First-principles data

YMnGaO₅ (yttrium manganese gallium oxide) in Pbam
functional: r2SCAN+U
average Y vibrational frequency ωav: 190 cm⁻¹
average Mn vibrational frequency ωav: 359 cm⁻¹
average Ga vibrational frequency ωav: 247 cm⁻¹
average O vibrational frequency ωav: 471 cm⁻¹

EuCO3 in Pnma
functional: DFT-r2SCAN
average Eu vibrational frequency ωav: 98 cm⁻¹
average C vibrational frequency ωav: 997 cm⁻¹
average O vibrational frequency ωav: 484 cm⁻¹

Ba₃Sb₂P in P6̄2m
functional: r2SCAN+rVV10
average Ba vibrational frequency ωav: 83 cm⁻¹
average Sb vibrational frequency ωav: 94 cm⁻¹
average P vibrational frequency ωav: 196 cm⁻¹

Sr₃In(BO₃)₃ in R3̄
functional: DFT-r2SCAN
average Sr vibrational frequency ωav: 136 cm⁻¹
average In vibrational frequency ωav: 175 cm⁻¹
average B vibrational frequency ωav: 900 cm⁻¹
average O vibrational frequency ωav: 467 cm⁻¹

Li2MgSiO4 in P21/c
functional: DFT-r2SCAN
average Li vibrational frequency ωav: 420 cm⁻¹
average Mg vibrational frequency ωav: 363 cm⁻¹
average Si vibrational frequency ωav: 587 cm⁻¹
average O vibrational frequency ωav: 493 cm⁻¹

Sr2ZnAsP in Cmc21
functional: r2SCAN+rVV10
average Sr vibrational frequency ωav: 120 cm⁻¹
average Zn vibrational frequency ωav: 124 cm⁻¹
average As vibrational frequency ωav: 148 cm⁻¹
average P vibrational frequency ωav: 223 cm⁻¹

Cs₂Te₅ (cesium telluride) in Cmcm
functional: r2SCAN+rVV10
average Cs vibrational frequency ωav: 55 cm⁻¹
average Te vibrational frequency ωav: 84 cm⁻¹

Cu₂HgGeTe₂S₂ in Fmm2
functional: DFT-r2SCAN
phonon band centre: 146 cm⁻¹
Debye characteristic temperature from the first moment of the phonon spectrum: 280 K
width of the largest phonon bandgap: 40 cm⁻¹
zero-point energy (ZPE): 27.2 meV atom⁻¹
constant-volume specific heat capacity at 298 K: 0.263 J/g·K

Hg₂CdSe₂S in Cmc2₁
functional: r2SCAN+rVV10
average Hg vibrational frequency ωav: 57 cm⁻¹
average Cd vibrational frequency ωav: 97 cm⁻¹
average Se vibrational frequency ωav: 147 cm⁻¹
average S vibrational frequency ωav: 242 cm⁻¹

Zr₈C₅N₃ in R3̄m
functional: DFT-r2SCAN
average Zr vibrational frequency ωav: 207 cm⁻¹
average C vibrational frequency ωav: 545 cm⁻¹
average N vibrational frequency ωav: 448 cm⁻¹

SnI₂O₆F₂ in P2₁
functional: r2SCAN+rVV10
average Sn vibrational frequency ωav: 207 cm⁻¹
average I vibrational frequency ωav: 204 cm⁻¹
average O vibrational frequency ωav: 434 cm⁻¹
average F vibrational frequency ωav: 285 cm⁻¹

WMo₃Te₂Se₆ in P3m1
functional: r2SCAN+rVV10
average W vibrational frequency ωav: 161 cm⁻¹
average Mo vibrational frequency ωav: 223 cm⁻¹
average Te vibrational frequency ωav: 145 cm⁻¹
average Se vibrational frequency ωav: 189 cm⁻¹